[PET-OMat-S (machine-learned potential)] ordered ScGa0.5Al0.5O3 in No. 146, substitutional Sn on the Ga site (SnGa), substituted fraction x = 1/4: substitutional energy = 1.46 eV
[HSE06@PBE] AlGaInAs3 (010) in No. 44, 6.2 Å thick: calculated smallest direct gap = 1.380 eV
[DFT (LDA)] CrLi2O3 in No. 9: net magnetic moment μ = 0.33 μB per atom
[vdW-DF2] IrTiO4 in No. 119: average volume per atom = 12.9 Å³/atom
[rev-vdW-DF2] NbTa5N6 in No. 25, neutral Nb-on-Ta antisite (NbTa) (site 1 of 3), supercell size: 24 atoms: density of states within about 0.4 eV of the Fermi energy = 0.090 states/eV per atom
[DFT (LDA)] Hf3CN2 (001) in No. 71, 4.8 Å thick (remark: doubtful: it includes the strain energy of another functional's geometry): surface formation energy = 3.36 J m⁻²
[DFT (LDA)] ordered Sn0.25Si0.25Ge0.5 in No. 31: density of states within about 0.4 eV of the Fermi energy = 0.058 states/eV per atom
[DFT (PBE)] ε-SnAg3 (100), 7.3 Å thick: work function Φ = 4.37 eV